First-principles data

HSE predicts that $\mathrm{Fe_{Ni}}$ (site 2 of 2) in kagome-staircase Ni$_3$V$_2$O$_8$ (1/6 substitution) has a calculated gap between filled and empty levels of 1.970 eV, a net spin moment of the cell of 14 μB and a largest spin moment on one atom of 3.548 μB.

SevenNet-l3i5 (machine-learned potential) predicts that Ti$_2$MoNi in P4/mmm has a shear modulus (Hill average) of 50.91 GPa, a Young's modulus (Hill average) of 139.3 GPa, an elastic constant C11 of 240.9 GPa, an elastic constant C12 of 146.6 GPa, an elastic constant C13 of 147.0 GPa and an elastic constant C33 of 226.1 GPa.

r²SCAN gives TiSe$_2$ in Pca2$_1$ a formation energy of -1.07 eV per atom.

GGA-PBEsol predicts that $\mathrm{Sn_{W}}$ (site 1 of 2) in monoclinic WO$_3$ in P2$_1$/c (1/8 substitution) (remark: doubtful: the cell isn't fully relaxed) has a net spin moment of the cell of 1.333 μB and a largest spin moment on one atom of 0.093 μB.